Computed values

TiTaIr2 [Pm, #6] by SG4 => enthalpy of formation -0.69 eV atom⁻¹
PbSi3Ge4 [R3m, #160] by LDA (remark: doubtful: it includes the strain energy of another functional's geometry) => enthalpy of formation 0.15 eV atom⁻¹
PbMnF6 [R-3m, #166] by r²SCAN => enthalpy of formation -2.70 eV atom⁻¹
Ti2PdNi3Al2 [P-4m2, #115] by SCAN+rVV10 => enthalpy of formation -0.74 eV atom⁻¹
VZnBr4 [C2/m, #12] by HSE06+D3(BJ) (remark: not the ground state) => enthalpy of formation -1.40 eV atom⁻¹
ScInSSe [R3m, #160] by MACE-MPA-0 (machine-learned potential) => enthalpy of formation -1.24 eV atom⁻¹
ScNb2Si2 [P4/mbm, #127] by HSE06 => enthalpy of formation -0.83 eV atom⁻¹
LaAg2Al2 [I4/mmm, #139] by LDA => enthalpy of formation -0.38 eV atom⁻¹